Computed values

compound	symmetry	case	functional	remark	result
Zr4SiGe3Te2Se2	Fmm2	-	MACE-MPA-0 (machine-learned potential)	doubtful: it relaxed to a cell whose proportions differ from the given one's by over 8%	bulk modulus 101 GPa
BaSr2Sc3Sn3H3	R32	-	PBEsol	-	density of states within about 0.4 eV of the Fermi level 0.468 states/eV per atom; shear modulus (Hill average) 27.02 GPa; Young's modulus (Hill average) 68.19 GPa; Poisson's ratio (Hill average) 0.262; longitudinal speed of sound in a polycrystal 4.170 km/s; transverse speed of sound in a polycrystal 2.369 km/s
Al4PAs2Sb	P-4m2	-	LDA	-	lowest optical phonon at the zone centre (negative if imaginary) 64.02 cm⁻¹
SrCu2O2	I41/amd	+2% uniaxial strain along [001], other dimensions held	PBEsol	-	static dielectric constant 14.5
CuHf2As3	P-4m2	on the lattice of CuHf2Sb3	LDA	-	density of states within about 0.2 eV of the Fermi level 0.452 states/eV per atom
ScInTe2	C2/m	-	PET-OMat-S (machine-learned potential)	-	volume 31.2 Å³/atom
TiIrRuGe	I-4m2	on the lattice of TiIrCoGe	r2SCAN	-	density of states within about 0.2 eV of the Fermi level 0.389 states/eV per atom; mean Fermi velocity 6.067 10⁵ m/s
Ba3SrTa2O9	P-3m1	+1% biaxial strain in the (0001) plane	r2SCAN	-	strain normal to the (0001) plane -1.210 %
BaSrPd2P2	P-3m1	-	PET-OMat-S (machine-learned potential)	-	bulk modulus 68 GPa
CdBe4SSe4	I-4m2	-	PBEsol	-	lowest optical phonon at the zone centre (negative if imaginary) 48.69 cm⁻¹
Co4Al3Ge	P4/mmm	-3% biaxial strain in the (001) plane	HISS	doubtful: the cells may be in different spin or electronic states, so their differences needn't come from the stated change	magnetic moment 0.22 μB/atom
YNi3Al4	Im-3m	-	HSE06	-	density of states within about 0.4 eV of the Fermi level 0.585 states/eV per atom
ZrTiV4Mo6	C2/m	-	HISS	-	theoretical band gap 0.00 eV
KGeAs	R3m	-	SG4	doubtful	electron effective mass 0.08 m_e
Zn3InAl	P63mc	-	r²SCAN+D3(BJ)	doubtful: the k-mesh, or the interpolation on it, may be too coarse	density of states within about 0.2 eV of the Fermi level 0.333 states/eV per atom
CsRb2MgBr5	Immm	-	r2SCAN	-	longest distance from Cs to its first shell of neighbours 3.970 Å